{"compound": "(3OH + H2O)/AlN(0001) with one adsorbate on each top-layer Al", "system": "Cl atom (in ClH2Si; bonded to Si; accepting 2 H bonds from O) of reacted SiH2Cl2 (split into ClH2Si (on O) and Cl (with no bond to the surface)), coverage 1.00 per nm²", "method": "r²SCAN+rVV10", "remark": "the slab has an unscreened polarization field; the surface is metastable, as it has a lower form; other products may be lower", "r(Cl-Si) [Å]": 2.12, "smallest hydrogen–acceptor separation in hydrogen bonds donated to this atom by oxygen [Å]": 2.28, "vertical offset Δz from the highest non-H atom of the pre-adsorption surface [Å]": 2.4}
{"compound": "clean Si(100)-p(2×2) surface with asymmetric dimers", "system": "Cl atom (in Cl2Si; bonded to Si; one of 2 alike) of the adsorbed product of the step SiCl3* → SiCl2* + Cl* (earlier: Si2Cl6 dissociates at its bond to SiCl3; SiCl3 = trichlorosilyl), coverage 0.85 per nm²", "method": "r²SCAN+rVV10", "remark": "the product may have lower forms", "r(Cl-Si) [Å]": 2.05, "vertical offset Δz from the highest non-H atom of the pre-adsorption surface [Å]": 3.3}